Calculated properties

alpha-gallium nitride, nitrogen vacancy defect adjacent to manganese incorporated on the gallium sublattice, overall spin moment 5 μB when the defect charge is 0, 4 μB when it is -1 by DD-r2SCAN (remark: such barriers missed their lab check, and real ones can be far lower) => classical barrier to electron trapping by the defect in charge state 0, from configuration-coordinate curves 0.04 eV, Marcus electron-capture barrier, q = 0 0.04 eV, hole capture barrier from Marcus theory (initial charge state -1) 2.25 eV
the reaction Ir(CH2CHCHCH2)(Cp)* + O* → Ir(cyclo[CCHCHCHCH])(CH2CHCHCH2)* + OH* on Ir(111) precovered with 7.4 O per nm², 1.61 nm² cell by harmonic transition-state theory on r2SCAN+rVV10//rev-vdW-DF2 (remark: the same calculation in rev-vdW-DF2 missed its lab check on clean surfaces' barriers; may be too fast, as any rise to the separated fragments isn't counted) => log10(kf/s⁻¹) at 200 °C, per site at unit coverages 5.1, log10(kf/s⁻¹) at 300 °C, per site at unit coverages 6.5, log10(kf/s⁻¹) at 400 °C, per site at unit coverages 7.6
AlPt in P213, cubic, unsupported 0.73-nm-thick nanosheet with (100) faces, made, 6 at. layers, each face Al/Pt-term. and cut 0.92 Å above next Al/Pt layer, ordered F(ads) on top face, 4.2 at./nm², T = 300 K, I ∥ lower-conductance in-plane <100> by r2SCAN (remark: not checked against measurements) => ballistic conductance per unit width at E − EF = -0.2 eV 3.18 G₀/nm, ballistic conductance per unit width at E − EF = -0.1 eV 3.19 G₀/nm, ballistic conductance per unit width at E − EF = +0.1 eV 3.73 G₀/nm, ballistic conductance per unit width at E − EF = +0.2 eV 4.51 G₀/nm
near-interface V_O–S complex for HfO2/SiO2 on Si(001), located 0.1 Å into the amorphous SiO2 film from interface 1, the upper (001) silicon surface by r2SCAN (remark: one site in one model; includes a wider rearrangement of the stack; not checked against measurements) => passivation reaction energy (negative if exothermic) exchanging atoms with orthorhombic S8 (Fermi level at mid-gap of Si) -0.94 eV, passivation ΔE (exothermic negative) for reaction with H2S giving off H2, Fermi level at gap center of silicon -0.66 eV
aqueous [Cu(C3H6NO2)(H2O)4]⁺/[Cu(C3H6NO2)(H2O)] couple (one e⁻ consumed, 3 H2O released), ligand, in any protonation state: β-alaninate by ωB97M-V/SMD//B3LYP-D4 with no outer waters and a literature proton hydration energy (remark: this method missed its lab check; the method's mean absolute error on like measurements is 0.49 V) => E° vs SHE 0.31 V
Al3Ru2 in I4/mmm, tetragonal, gallium diffusion by exchange with a vacancy, Al-site substitutional–vacancy pair, vacancy also on the Al site by RPBE on r2SCAN geometries (remark: the same calculation in r2SCAN missed its lab check; an upper bound) => activation energy for diffusion with a frozen-in vacancy concentration 0.76 eV
m-hafnia, strontium incorporated on the hafnium sublattice adjacent to tin incorporated on the hafnium sublattice, charge -1, spin 1/2, about C1 symmetry, nucleus: O with 1 Sn at 1.99 Å, 1 Hf at 2.08 Å, 1 O at 2.12 Å and 1 Sr at 2.44 Å, 2.12 Å from the atom with the most spin by DD-PBE0 on HSE06 geometries (remark: this charge is never the stable one) => ¹⁷O Fermi contact term -53.7 MHz, electron–nuclear dipolar coupling constant T for ¹⁷O (A∥ = A_iso + 2T) -73.5 MHz, e²qQ/h for ¹⁷O 6.71 MHz, site spin magnetisation (Voronoi-cell integration) 0.448 electrons
gaseous WF3(OH), name: trifluoro(hydroxo)tungsten by binary-encounter-Bethe (BEB) theory on G0W0 levels//ωB97X-D3(BJ) (remark: not checked against measurements) => peak electron-impact total ionization cross section (TICS) 10.2 Å², energy of the electron-impact ionisation cross-section maximum 100 eV
wurtzite ZnS with Cd on 16.7% of the cation sites, stress-free, one quasi-random Zn40Cd8S48 cell by r2SCAN+rVV10 => mean net Bader charge of Zn 0.97 e, mean net Bader charge of Cd 0.93 e, mean net Bader charge of S -0.97 e
added Ir atom in a-TiO2, charge state q = +2, electron chemical potential at midgap, average over the cells' most stable sites by HSE06 on r2SCAN geometries (remark: not checked against measurements; a learned potential made the glass) => solution energy relative to a free iridium atom -5.60 eV
protolytic elimination of HF from ReF6 + HCl to form ReClF5 in the gas phase by ωB97X-D3(BJ) => activation entropy at 298 K and 1 bar relative to the separated reactants on the doublet surface -143.9 J/(mol K), ZPE contribution to ΔH‡ relative to the separated reactants on the doublet surface 5.2 kJ/mol
MoP in P-6m2, Pt migration by the vacancy mechanism, on Mo's site, paired with a vacancy of Mo by optB86b-vdW on r2SCAN geometries (remark: not checked against measurements; a structure wasn't relaxed in its final electronic state; a saddle isn't fully relaxed; an upper bound; activation energies built on it missed their lab check) => barrier to migration parallel to the (001) plane 3.75 eV, upper limit on the migration energy for diffusion in all three dimensions 5.33 eV, maximum saddle-point energy of the dopant-moving jumps, with the lowest dopant–vacancy pair as zero 0.66 eV
gas-phase reaction Hf(NMe2)3(OAc) → Hf(NMe2)3 + OAc by a collision-limit estimate on CCSD(T)//PBE0-D3(BJ) (remark: not checked against measurements; the program warned about an electronic state) => upper limit of log10 k∞ (k∞ in s⁻¹) at 200 °C -43.9, upper limit of log10 k∞ (k∞ in s⁻¹) at 300 °C -32.8, upper limit of log10 k∞ (k∞ in s⁻¹) at 400 °C -25.0
Sn_Si near the interface of SiO2 with the polar (0001) and (000-1) faces of 4H-SiC, 1.2 Å into the amorphous SiO2 from interface 2, the C face, (000-1), of 4H-SiC against SiO2, at a site bonded to 1 C + 3 O by HSE06 (remark: one site in one model; its depth differs with its charge) => spin-only total magnetic moment of the supercell, charge state -1 1 μ_B, shortest interatomic distance from the Sn atom to a bonded neighbour, O, charge state -1 2.013 Å, partial charge of the tin atom from intrinsic atomic orbitals, charge state -1 0.95 e, largest Hirshfeld atomic magnetic moment, on C, in charge state -1 0.59 μ_B
barium-doped ZrO2 in the polar Pca2_1 phase, Ba on 6.25% of cation sites with compensating V_O on 3.12% of O sites, epitaxially strained to the (111) plane of the polar phase at 0% biaxial strain, in its own lowest-energy orientation, single Zr30Ba2O62 SQS by PBEsol (remark: not checked against measurements) => shortest pseudocubic lattice parameter 5.047 Å, bpc (apc ≤ bpc ≤ cpc) 5.129 Å, longest pseudocubic axis 5.300 Å
beta-gallium(III) oxide, magnesium incorporated on the gallium sublattice adjacent to aluminum incorporated on the gallium sublattice, charge +1, spin 1, on the Ga site with 6 O at a mean 2.00 Å and the Ga site with 6 O at a mean 2.00 Å, about C1 symmetry, nucleus: Ga with 4 O at 1.80 to 1.93 Å, 3.63 Å from the atom with the most spin by DD-PBE0 on HSE06 geometries => ⁶⁹Ga nuclear quadrupole coupling eQV_zz/h 34.5 MHz, site spin magnetisation (Voronoi-cell integration) -0.005 electrons
non-crystalline Ga-Zn oxide of metal composition Ga:Zn = 5:1, O atom (neighbours Ga at 1.81 Å (which has 4 O), Ga at 1.90 Å (3 O), Zn at 1.96 Å (4 O); 3.1 Å from the defect) at an O vacancy (charge 0; the missing O was bonded to 3 Ga; nearest metals Ga at 1.5 Å, Ga at 1.5 Å, Ga at 2.4 Å, Ga at 2.9 Å and Ga at 3.3 Å), 1 eV line broadening, absolute energy scale set by the measured peak of ZnO by r2SCAN with half a core hole (remark: such values missed their lab check; a learned potential made the glass) => photon energy at which the O K-edge absorption cross section first reaches 0.25 Mb 532.45 eV, intensity-weighted mean energy of the O K-edge absorption (528–548 eV) 539.11 eV, O K-edge NEXAFS peak position (1st of 3) 535.5 eV, energy of the 2nd of 3 maxima in the oxygen K-edge X-ray absorption spectrum 538.9 eV, energy of the 3rd of 3 absorption maxima at the oxygen K edge 546.9 eV
Mo(N(CH3)2)4 adsorbed on Mo(321) precovered with 10.8 O per nm², 1.67 nm² cell by rev-vdW-DF2 (remark: this method missed its lab check on clean surfaces; the layer rearranges into a higher form than its reference, and a lower one may exist; an adsorbed state may be short-lived) => E_ads − E_ads(clean surface), positive if weaker 1.09 eV
(101) surface of α-cristobalite SiO2 with a single-silanol density of 4.9 nm⁻², Cl atom (in C6H18ClSb2Si2; bonded to Sb) of the adsorbed product of the step O-SbCl2* + Sb(SiMe3)3 → O-SbCl(Sb(SiMe3)2)* + SiMe3Cl (earlier: SbCl3 binds at O-H and loses Cl as HCl), surface concentration Γ = 0.61 nm⁻² by r2SCAN on r2SCAN+rVV10 geometries (remark: the product may have lower forms) => Bader charge on Cl in the ground state -0.62 e
V_O–N complex near the a-Al2O3/a-InGaZnO4 interface, at a depth of 1.6 Å in amorphous InGaZnO4 from interface 2 by HSE06 (remark: one site in one model; one charge is only metastable; the glass itself may hold the carrier; includes a wider rearrangement of the stack; an unsure charge correction; this method missed its lab check) => ε(+4/+3) − E_VBM, a-InGaZnO4 2.71 eV, ε(+3/+2) − E_VBM, a-InGaZnO4 3.21 eV
W vacancy on Si-terminated C11b WSi2(112), outermost atoms shifted to the lowest-energy configuration found without enlarging the as-cut cell by RPBE + transition-state theory with r2SCAN vibrations (remark: the same calculation in r2SCAN missed its lab check on pure metals' adatoms; its lowest form is Si vacancy plus W vacancy plus Si adatom; a lower path may exist; may depend on the cell's size; this form of the face wouldn't be stable in equilibrium; an unusually large prefactor, for which the harmonic approximation is untested) => log10 of the defect diffusion coefficient in cm²/s at 300 °C perpendicular to [11-1] -34.8
gas-phase oxidative addition of H2O to the iridium complex Ir(hfac)(CO)2, yielding IrH(hfac)(OH)(CO)2, hfac: hexafluoroacetylacetonate by ωB97M-V//ωB97X-D3(BJ) (remark: this method missed its lab check on transition metals' reaction enthalpies) => enthalpy of reaction at 298 K 33.1 kJ/mol, ΔG of reaction at 100 °C and 1 bar 88.1 kJ/mol, ΔG of reaction at 200 °C and 1 bar 102.9 kJ/mol, ΔG of reaction at 300 °C and 1 bar 117.6 kJ/mol, ΔG of reaction at 400 °C and 1 bar 132.0 kJ/mol
β-Si3N4(0001) substrate with reactive-site densities of 6.0 NH2/nm² and 6.0 NH/nm², reaction N-H* + CoCp(CO)2 → N-Co(CO)2* + CpH (first ligand exchange), cell cross-section 1.50 nm² parallel to the surface by HSE06-D3(BJ)//r2SCAN+rVV10 (remark: r2SCAN+rVV10 missed its lab check on barriers) => activation barrier relative to the adsorbed state 2.33 eV, TS energy vs. separated reactants 1.75 eV, activation energy of the reverse reaction starting from the adsorbed products 0.33 eV
a-InGaZnO (In:Ga:Zn = 1:4:1), O atom (bonded to 1 In and 2 Ga; 2.61 Å from the defect) at an O vacancy holding one H (charge -1; as H on metal; the missing O was bonded to 3 Ga; nearest metals Ga at 1.6 Å, Ga at 1.7 Å, Ga at 2.1 Å, Ga at 3.4 Å and Ga at 3.5 Å) by HSE06 on r2SCAN geometries (remark: such values missed their lab check; a learned potential made the glass; metals trap two of the electrons, and in HSE06 such forms are almost never as stable as charge +1) => ¹⁷O QCC (C_Q) 5.33 MHz
pentatitanium trisilicide in P63/mcm, hexagonal, argon trapped by the titanium vacancy, most stable of the nonequivalent Ti vacancy sites, Ar with 5 Ti and 3 Si neighbors by r2SCAN => shortest Ar-Ti interatomic distance 2.51 Å, shortest Ar-Si interatomic distance 2.97 Å, off-centre distance of argon from the closest ideal titanium site (vacated) 1.65 Å
germanium in Fd-3m, cubic, Ag interstitial at the 30° Shockley partial dislocation, Burgers vector 1/6⟨112⟩, line along ⟨110⟩, glide plane (111), core structure: glide set, with its core atoms paired along the line, one defect per 16.1 Å of line by HSE06 on r2SCAN geometries (remark: the same calculation in r2SCAN missed its lab check in Si; an electronic state is unsure) => dislocation binding energy for a Fermi level 0.11 eV above the valence band maximum, positive if attractive 1.12 eV, dislocation binding energy for a Fermi level 0.61 eV above the valence band maximum, positive if attractive 1.12 eV
V_N–O complex near the Si3N4/polar GaN interface, 1.5 Å from the Ga-face GaN (0001) interface (interface 1) into the amorphous Si3N4 by HSE06 (remark: one site in one model) => spin-only total magnetic moment of the supercell, charge state -1 0.00 μ_B, shortest interatomic distance from the O atom to a bonded neighbour, Si, charge state -1 1.608 Å, partial charge of the oxygen atom from intrinsic atomic orbitals, charge state -1 -0.92 e
fluorinated (0001)-oriented alpha-phase Al2O3, fluorine areal density 10.2×10¹⁴ cm⁻², reaction Al* + F* + HCOOH(g) → Al(HCOO)* + HF(g) at a top Al atom (originally bonded to 3 F and 3 O), rebuilt surface, 1.37 nm² simulation cell by r2SCAN+rVV10 (remark: not checked against measurements; the surface has many rebuilt forms, and lower ones may exist) => reaction energy of the ligand's uptake -1.14 eV
ruthenium(IV) oxide in P42/mnm, tetragonal, rutile-type, [100] uniaxial tension, all other stress components relaxed by r2SCAN (remark: run without spin, though a magnetic state lies lower at the highest stress) => strain energy at 1% tensile strain 0.3 meV per atom, strain energy at 2.5% tensile strain 2.1 meV per atom, strain energy at 5% tensile strain 9.0 meV per atom, strain energy at 7.5% tensile strain 21.7 meV per atom, strain energy at 10% tensile strain 41.3 meV per atom, strain energy at 12.5% tensile strain 68.2 meV per atom
cobalt aluminide in Pm-3m, cubic, shear plane (110), shear direction [1-11], remaining stresses zero by r2SCAN (remark: run without spin, though a magnetic state lies lower at the highest stress) => d_min(Co–Co) at peak stress (neighbor pairs of the unstrained lattice) 2.62 Å, d_max(Co–Co) at peak stress over the neighbour pairs of the undeformed lattice 3.26 Å, d_min(Al–Al) at peak stress (neighbor pairs of the unstrained lattice) 2.62 Å, d_max(Al–Al) at peak stress over the neighbour pairs of the undeformed lattice 3.26 Å, shortest Co–Al bond length at peak stress among bonds present in the unstrained crystal 2.42 Å, largest separation of initially neighbouring cobalt and aluminum atoms at the highest stress reached 2.61 Å
zircon-type ZrSiO4, interstitial hydrogen atom adjacent to fluorine incorporated on the oxygen sublattice, charge +1, spin 1/2, about C1 symmetry, nucleus: O with 1 Si at 1.61 Å and 2 Zr at 2.20 to 2.23 Å, 2.2 Å from the atom with the most spin by PBEsol on HSE06 geometries (remark: this charge is never the stable one; the sign means little, as η is near 1) => e²qQ/h for ¹⁷O 2.50 MHz
rhodium metal in Fm-3m, cubic, cleavage fracture on a (111) plane decorated with Re_Rh substitutional defects, rhenium sheet concentration 4.0/nm², equivalent to 1 in every 4 primitive planar cells, neutral supercell, split at an interlayer distance of 2.19 Å by r2SCAN (remark: r2SCAN probably overstates the clean faces' magnetism) => maximum local magnetic moment at a rigid opening of 1.4 Å 0.39 μ_B, maximum local magnetic moment at a rigid opening of 2.2 Å 0.47 μ_B, maximum atomic moment m_max in the large-separation limit of rigid cleavage 0.44 μ_B